First-principles data

## m-HfO2(001) between two TaN(001) contacts, O atom (bonded to 2 Hf at 1.98 to 2.19 Å and 1 Ta at 2.09 Å; 3.0 Å from the defect's centre; 2.0 Å into the monoclinic HfO2(001) from the electrode's outer plane) at O on N's site (in the electrode's outer plane) in a stack
LAK ΔSCF on r2SCAN geometries results
remark: atoms' shifts narrowly missed their lab check; one small model of the interface; the stack has a lower, rebuilt form; the oxide's binding energies are probably too high
O 1s XPS peak position in binding energy (EF = 0, calibrated to one measured peak): 531.48 eV

## hydroxylated monoclinic HfO2(-111), with 2.3 terminal OH and 2.3 bridging OH per nm², surface O atom (bonded to H and Hf, and to W of the adsorbate; donating an H bond to O; 0.1 Å above the adsorbate-free surface's top heavy atom) beside intact adsorbed WF6, coverage 0.76 per nm²
r2SCAN ΔSCF on r2SCAN+rVV10 geometries results
remark: its lab check passed, but had no case like this
O 1s binding energy (referenced to the vacuum level of the adsorbate-free surface, calibrated to one measured line): 537.21 eV
binding energy offset of the oxygen 1s photoemission peak from the substrate's own peak: 2.01 eV
O 1s initial-state shift vs. the substrate line: 1.27 eV
relaxation contribution to the O 1s chemical shift with respect to the substrate peak: 0.74 eV

## Mo(110)/monoclinic HfO2(010)/Mo(110) with an excess of 5.6 O atoms nm⁻², O atom (bonded to 1 Mo at 2.02 Å and 2 Hf at 2.04 to 2.05 Å; 1.9 Å into the monoclinic HfO2(010) from the electrode's outer plane) in a stack
r2SCAN ΔSCF results
remark: atoms' shifts narrowly missed their lab check; one small model of the interface; the oxide's binding energies are probably too high
O 1s XPS peak position in binding energy (EF = 0, calibrated to one measured peak): 530.47 eV

## α-cristobalite SiO2(101) with 4.9 single silanols per nm², surface O atom (bonded to Si, and to Si of the adsorbate; 0.1 Å above the adsorbate-free surface's top heavy atom) beside the adsorbed product of the step O-SiHCl2* + H2O → O-SiHCl(OH)* + HCl (earlier: SiHCl3 binds at O-H and loses Cl as HCl), coverage 0.61 per nm²
r2SCAN ΔSCF on r2SCAN+rVV10 geometries results
remark: its lab check passed, but had no case like this; the product may have lower forms
O 1s binding energy (referenced to the vacuum level of the adsorbate-free surface, calibrated to one measured line): 538.11 eV
binding energy offset of the oxygen 1s photoemission peak from the substrate's own peak: 0.14 eV
O 1s initial-state shift vs. the substrate line: 0.04 eV
relaxation contribution to the O 1s chemical shift with respect to the substrate peak: 0.10 eV

## hydroxylated α-Al2O3(0001) slab carrying 15.3 bridging OH groups per square nanometer of surface, surface O atom (bonded to H and 2 Al, and to Zn of the adsorbate; donating 2 H bonds to O; level with the adsorbate-free surface's top heavy atom; one of 2 alike) beside the adsorbed product of the step O-H* + ZnEt2 → O-ZnEt* + C2H6, 0.73 nm⁻² coverage
PBEsol ΔSCF on r2SCAN+rVV10 geometries results
remark: its lab check passed, but had no case like this; the product may have lower forms
O 1s binding energy (referenced to the vacuum level of the adsorbate-free surface, calibrated to one measured line): 535.43 eV
binding energy offset of the oxygen 1s photoemission peak from the substrate's own peak: 1.09 eV

## amorphous InGaZnO4 with 6.9 OH per nm², surface O atom (bonded to Ga, and to Zn of the adsorbate; 0.7 Å above the adsorbate-free surface's top heavy atom) beside the adsorbed product of the step O-H* + O-ZnEt* → (O)2Zn* + C2H6 (earlier: ZnEt2 binds at O-H and loses Et as C2H6), coverage 0.86 per nm²
r2SCAN ΔSCF on r2SCAN+rVV10 geometries results
remark: its lab check passed, but had no case like this; one small patch, and a learned potential made the glass; the surface is metastable, as it has a lower form; the product may have lower forms
O 1s binding energy (referenced to the vacuum level of the adsorbate-free surface, calibrated to one measured line): 534.73 eV
binding energy offset of the oxygen 1s photoemission peak from the substrate's own peak: 0.19 eV
O 1s initial-state shift vs. the substrate line: -0.27 eV
relaxation contribution to the O 1s chemical shift with respect to the substrate peak: 0.46 eV

## bare Mo(110) slab, O atom (in CO; bonded to C, and to Mo of the surface) of reacted COS (split into CO (on Mo) and S (on Mo)), 0.89 nm⁻² coverage
PBEsol ΔSCF on r2SCAN+rVV10 geometries results
remark: its lab check passed, but had no case like this; other products may be lower
BE(O 1s) relative to the Fermi edge with single-line experimental calibration: 531.10 eV

## uncovered (111) face of Y2O3 in its bixbyite form, O atom (in ClMoO2; bonded to Mo) of reacted MoO2Cl2 (split into ClMoO2 (on O and Y) and Cl (on Y)), 0.52 nm⁻² coverage
PBEsol ΔSCF on r2SCAN+rVV10 geometries results
remark: its lab check passed, but had no case like this; other products may be lower
O 1s binding energy (referenced to the vacuum level of the adsorbate-free surface, calibrated to one measured line): 535.57 eV
binding energy offset of the oxygen 1s photoemission peak from the substrate's own peak: 1.52 eV

## pair of (001) TiN electrodes separated by amorphous HfO2 and amorphous SiO2 (stack enriched in O by 1.7 atoms/nm²), O atom (bonded to 3 Hf at 2.05 to 2.25 Å; 2.9 Å from the defect's centre; 4.3 Å into the amorphous HfO2 from the electrode's outer plane) at interstitial O (2.0 Å into the amorphous HfO2 from the electrode's outer plane) in a stack
r2SCAN ΔSCF results
remark: atoms' shifts narrowly missed their lab check; one small model of the interface; includes a wider rearrangement of the stack; atoms move off their sites; the oxide's binding energies are probably too high
O 1s XPS peak position in binding energy (EF = 0, calibrated to one measured peak): 531.07 eV

## amorphous ZrO2 between TiN(001) electrodes, O atom (bonded to 3 Zr at 2.06 to 2.21 Å; 4.3 Å into the amorphous ZrO2 from the electrode's outer plane) in a stack
LAK ΔSCF on r2SCAN geometries results
remark: atoms' shifts narrowly missed their lab check; one small model of the interface; the stack has a lower, rebuilt form; the oxide's binding energies are probably too high
O 1s XPS peak position in binding energy (EF = 0, calibrated to one measured peak): 530.97 eV

## (2×2) phase of fcc-site O on Ir(111) at 1/4 ML coverage, O atom (bonded to O, and to Ir of the surface) of intact adsorbed O3, 0.98 nm⁻² coverage
RPBE ΔSCF on r2SCAN+rVV10 geometries results
remark: at best metastable, as a reacted form is lower
BE(O 1s) relative to the Fermi edge with single-line experimental calibration: 530.75 eV

## clean (110)-oriented InP surface, O atom (in ClMoO2; bonded to Mo, and to In of the surface; one of 2 alike) of the adsorbed product of the step MoO2Cl2 → MoO2Cl* + Cl*, 0.68 nm⁻² coverage
r2SCAN ΔSCF on r2SCAN+rVV10 geometries results
remark: its lab check passed, but had no case like this; the product may have lower forms; less sure, as electrons probably drifted into a level that the hole pulls down
O 1s binding energy (referenced to the vacuum level of the adsorbate-free surface, calibrated to one measured line): 535.98 eV

## hydroxylated β-Ga2O3(010) surface with 5.8 terminal and 5.8 bridging OH groups per nm², surface O atom (bonded to 2 Ga, and to Mo of the adsorbate; 1.9 Å below the adsorbate-free surface's top heavy atom) beside the adsorbed product of the step O-H* + MoO2Cl2 → O-MoO2Cl* + HCl, 0.73 nm⁻² coverage
HSE06 ΔSCF on r2SCAN+rVV10 geometries results
remark: its lab check passed, but had no case like this; the product may have lower forms
O 1s binding energy (referenced to the vacuum level of the adsorbate-free surface, calibrated to one measured line): 536.33 eV
binding energy offset of the oxygen 1s photoemission peak from the substrate's own peak: 0.57 eV

## ZnO(11-20) with an amorphous Al2O3 overlayer, mean line of the regular O atoms inside the ZnO in a stack
HSE06 ΔSCF results
remark: one small model of the interface
E_VBM(ZnO) − ECL(O 1s), calibrated to one measured line: 528.19 eV

## fully oxygen-covered TiN(111), with the O adatoms extending the N sublattice and a third of them carrying H, surface O atom (bonded to H and 3 Ti; donating an H bond to O, donating an H bond to S; 0.1 Å below the adsorbate-free surface's top heavy atom) beside reacted MeSO3H (split into CH3O3S (with no bond to the surface) and H (on O)), 1.08 nm⁻² coverage
r2SCAN ΔSCF on r2SCAN+rVV10 geometries results
remark: its lab check passed, but had no case like this; an idealized termination; other products may be lower
BE(O 1s) relative to the Fermi edge with single-line experimental calibration: 531.43 eV

## amorphous Ta2O5 between TiN(001) electrodes, O atom (bonded to 1 Ta at 1.85 Å and 1 Ti at 1.93 Å with an angle of 107°; 2.0 Å into the amorphous Ta2O5 from the electrode's outer plane) in a stack
PBEsol ΔSCF on r2SCAN geometries results
remark: atoms' shifts narrowly missed their lab check; one small model of the interface; the oxide's binding energies are probably too high
O 1s XPS peak position in binding energy (EF = 0, calibrated to one measured peak): 530.08 eV